La-Ir-In compound La4IrIn3 [Pmm2, no. 25]
functional: DFT (LDA)
density of states within about 0.2 eV of the Fermi level: 1.074 states/eV per atom

LiSbS [C2/m, no. 12], at 3 gigapascals
functional: DFT (r2SCAN)
density of states within about 0.2 eV of the Fermi level: 0.043 states/eV per atom

PtBiTe [Pmn21], +2.4% uniaxial strain along [001]
functional: MVS
density of states within about 0.2 eV of the Fermi level: 0.539 states/eV per atom

ZrTiGe2Si2 [C2/m, no. 12]
functional: DFT-PBEsol
density of states within about 0.2 eV of the Fermi level: 0.596 states/eV per atom
shear modulus (Hill average): 81.85 GPa
Young's modulus (Hill average): 202.1 GPa
Drude plasma energy (mean over directions): 5.635 eV
resistivity times mean free path, ρλ (mean over directions): 10.21 10⁻¹⁶ Ω m²
Poisson's ratio (Hill average): 0.234